Calculated properties

When the reactant complex of the gas-phase ligand exchange TaBr5 + Al(N(CH3)2)3 → Ta(N(CH3)2)Br4 + Al(N(CH3)2)2Br (singlet) is calculated with ωB97X-D3(BJ), the S_rel (298 K, 1 bar, separated reactants as zero) is -177.8 J/(mol K), the bond length d_Ta–H of the additional bond between the two reacting species is 2.12 Å, the Mayer bond order for the additional inter-reactant Ta-H bond is 0.17 and the Hirshfeld group charge Q of the atoms originating from the first reactant is 0.06 e.

When an intermediate of the gas-phase ligand exchange Ta(N(CH3)2)5 + SiH2Cl2 → TaH(N(CH3)2)4 + SiHCl2N(CH3)2 (singlet, with both the old and the new bonds) is calculated with ωB97X-D3(BJ), the S_rel (298 K, 1 bar, separated reactants as zero) is -209.3 J/(mol K), the bond length d_Ta–Si of the additional bond between the two reacting species is 3.03 Å, the Mayer bond order for the additional inter-reactant Ta-Si bond is 0.18 and the Hirshfeld group charge Q of the atoms originating from the first reactant is 0.24 e.

We ran ωB97X-D3(BJ) on the pre-reactive complex in the gas-phase reaction of TiF4 with CH3C(O)OH forming Ti(CH3C(O)O)F3 and HF (singlet) and found that its S_rel (298 K, 1 bar, separated reactants as zero) is -152.0 J/(mol K) and its Hirshfeld group charge Q of the atoms originating from the first reactant is -0.19 e.

We ran ωB97X-D3(BJ) on an intermediate of the gas-phase addition Nb((CH3)3CN)(N(CH3)2)3 + BH3 → NbH(BH2NC(CH3)3)(N(CH3)2)3 (singlet, with both the old and the new bonds) and found that its S_rel (298 K, 1 bar, separated reactants as zero) is -162.4 J/(mol K), its bond length d_Nb–B of the additional bond between the two reacting species is 2.55 Å, its Mayer bond order for the additional inter-reactant Nb-B bond is 0.18 and its Hirshfeld group charge Q of the atoms originating from the first reactant is 0.35 e.

When the complex of PtH4F2 with AlH2F formed when PtH3F3 and AlH3 exchange ligands in the gas phase (triplet) is calculated with ωB97X-D3(BJ) (remark: a species has a lower, rearranged form), the S_rel (298 K, 1 bar, separated reactants as zero) is -141.7 J/(mol K).

When the post-abstraction complex for RhH(PF3)4 + CH3 → Rh(PF3)4 + CH4 (gas phase) (doublet) is calculated with ωB97X-D3(BJ), the S_rel (298 K, 1 bar, separated reactants as zero) is -81.7 J/(mol K), the Hirshfeld group charge Q of the atoms originating from the first reactant is 0.05 e and the total spin population on the atoms of the first reactant is 0.99.

We ran ωB97X-D3(BJ) on an intermediate of the gas-phase ligand exchange Sc(Me-amd)Cp2 + AlCl3 → ScCp2Cl + Al(Me-amd)Cl2 (singlet, with both the old and the new bonds; Me-amd: N,N'-dimethylacetamidinate) and found that its S_rel (298 K, 1 bar, separated reactants as zero) is -223.4 J/(mol K) and its Hirshfeld group charge Q of the atoms originating from the first reactant is 0.18 e.

We ran ωB97X-D3(BJ) on the reactant complex of the gas-phase abstraction Rh(EtCp)(chd) + OH → Rh(cyclo[C(CHCH3)CHCHCHCH])(chd) + H2O (doublet; chd: 1,3-cyclohexadiene) and found that its S_rel (298 K, 1 bar, separated reactants as zero) is -139.8 J/(mol K), its bond length d_Rh–O of the additional bond between the two reacting species is 1.95 Å, its Mayer bond order for the additional inter-reactant Rh-O bond is 0.84, its Hirshfeld group charge Q of the atoms originating from the first reactant is 0.30 e and its total spin population on the atoms of the first reactant is 0.86.